Simulation summary

Formula  System  Method  Remark  Result
polar orthorhombic (Pca21) ZrO2 with Mg on 6.25% of the cation sites and compensating vacancies on 3.12% of the O sites  film orientation (111), 0% biaxial strain, single quasi-random Zr30Mg2O62 supercell, lowest unconstrained path located for switching 32 formula units  r2SCAN+rVV10  not checked against measurements  switching barrier Eb 10.3 meV per formula unit
polar orthorhombic (Pca21) HfO2 with La on 6.25% of the cation sites and compensating vacancies on 1.56% of the O sites  film orientation (111), -3% biaxial strain, single quasi-random Hf30La2O63 supercell, lowest unconstrained path located for switching 32 formula units  HSE06 on r2SCAN+rVV10 geometries  not checked against measurements  switching barrier Eb 27.5 meV per formula unit
polar orthorhombic (Pca21) Hf0.5Zr0.5O2 with La on 3.12% of the cation sites, Gd on 3.12% of the cation sites and compensating vacancies on 1.56% of the O sites  stress-free, one quasi-random Hf15Zr15LaGdO63 cell, lowest unconstrained path found for polarization reversal in 32 formula units  r²SCAN  not checked against measurements  switching barrier Eb 39.8 meV per formula unit
polar orthorhombic (Pca21) Hf0.5Zr0.5O2 with Ca on 6.25% of the cation sites and compensating vacancies on 3.12% of the O sites  ε = 0% (biaxial), (111) film, Hf15Zr15Ca2O62 SQS supercell, uniform P reversal, spacer and polar layers trading places  HSE06 on r2SCAN+rVV10 geometries  not checked against measurements  switching barrier Eb 53.5 meV per formula unit
P-doped wurtzite Al0.75Sc0.25N (2.08% anion substitution)  zero stress, single Al36Sc12PN47 SQS, lowest-energy unconstrained switching path found, 48 f.u. reversed  LDA  not checked against measurements  switching barrier Eb 68.3 meV per formula unit
polar orthorhombic HfO2 (space group 29) with a cation-site Ti fraction of 12.5%  film orientation (001), -2% biaxial strain, single quasi-random Hf28Ti4O64 supercell, lowest unconstrained path located for switching 32 formula units  r²SCAN  not checked against measurements; the path passes a structure below both polar states  switching barrier Eb 23.6 meV per formula unit
HfO2 in the polar orthorhombic Pca2_1 structure with Se substituted on 3.12% of the anion sites  zero stress, Hf32O62Se2 supercell, homogeneous switching via Pbcm with O atoms crossing the cation planes  LDA  not checked against measurements  switching barrier Eb 107.0 meV per formula unit; energy of the switched state referenced to the as-built state, dopants staying on the same sites 0.2 meV per formula unit; ferroelectric polarization Ps along c, half of the total reversal 2P_s 58.3 μC/cm²
ZrO2, polar orthorhombic phase (Pca21)  (101)-oriented film under -3% epitaxial (biaxial) strain, coherent switching in which polar and spacer layers interchange  GGA-PBEsol  not checked against measurements  switching barrier Eb 26.6 meV per formula unit; ferroelectric polarization Ps along c, half of the total reversal 2P_s 61.2 μC/cm²
magnesium- and zirconium-codoped wurtzite AlN, with 16.7% and 16.7% of cation sites occupied, respectively  film orientation (0001), +2% biaxial strain, single quasi-random Al32Mg8Zr8N48 supercell, lowest unconstrained path located for switching 48 formula units  GGA-PBEsol  not checked against measurements  switching barrier Eb 49.1 meV per formula unit
polar orthorhombic (Pca21) ZrO2 with Ga on 6.25% of the cation sites and compensating vacancies on 1.56% of the O sites  uniform cation-plane-crossing switching path through Pbcm (oxygen crosses), (001) film, ε_biax = +2%, one quasirandom Zr30Ga2O63 cell  GGA-PBEsol  not checked against measurements  switching barrier Eb 147.5 meV per formula unit; energy of the switched state referenced to the as-built state, dopants staying on the same sites 7.3 meV per formula unit; ferroelectric polarization Ps along c, half of the total reversal 2P_s 73.6 μC/cm²
polar orthorhombic HfO2 (space group 29) with a cation-site Ti fraction of 6.25%  film orientation (001), 0% biaxial strain, single quasi-random Hf30Ti2O64 supercell, lowest unconstrained path located for switching 32 formula units  r2SCAN+rVV10  not checked against measurements  switching barrier Eb 36.0 meV per formula unit
polar orthorhombic (Pca21) ZrO2 with Be on 3.12% of the cation sites and compensating vacancies on 1.56% of the O sites  ε = +2% (biaxial), (111) film, Zr31BeO63 SQS supercell, uniform P reversal, spacer and polar layers trading places  r2SCAN+rVV10  not checked against measurements  switching barrier Eb 26.9 meV per formula unit; energy of the switched state referenced to the as-built state, dopants staying on the same sites -0.3 meV per formula unit; ferroelectric polarization Ps along c, half of the total reversal 2P_s 39.5 μC/cm²; spontaneous polarization along the film normal 22.6 μC/cm²
zinc- and zirconium-codoped wurtzite AlN, with 8.33% and 8.33% of cation sites occupied, respectively  film orientation (0001), -1% biaxial strain, single quasi-random Al40Zn4Zr4N48 supercell, lowest unconstrained path located for switching 48 formula units  GGA-PBEsol  not checked against measurements  switching barrier Eb 85.0 meV per formula unit
polar orthorhombic ZrO2 (space group 29) with a cation-site Sn fraction of 6.25%  biaxially strained (0%) (111) film, single Zr30Sn2O64 SQS, coherent polarization reversal through the tetragonal structure  r²SCAN  not checked against measurements  switching barrier Eb 38.3 meV per formula unit; energy of the switched state referenced to the as-built state, dopants staying on the same sites 1.3 meV per formula unit; ferroelectric polarization Ps along c, half of the total reversal 2P_s 48.8 μC/cm²
wz-BeO with a cation-site Zn concentration of 4.17%  cell relaxed to zero stress, single Be46Zn2O48 SQS, all units switched together via the layered hexagonal phase  LDA  not checked against measurements  switching barrier Eb 326.2 meV per formula unit; energy of the switched state referenced to the as-built state, dopants staying on the same sites 0.0 meV per formula unit
wurtzite Al0.75Sc0.25N:O with 6.25% anion-site substitution and 2.08% of cation sites vacant for charge compensation  biaxially strained (0%) (0001) film, single Al35Sc12N45O3 SQS, coherent polarization reversal through the layered hexagonal phase  LDA  not checked against measurements  switching barrier Eb 239.1 meV per formula unit; energy of the switched state referenced to the as-built state, dopants staying on the same sites 9.3 meV per formula unit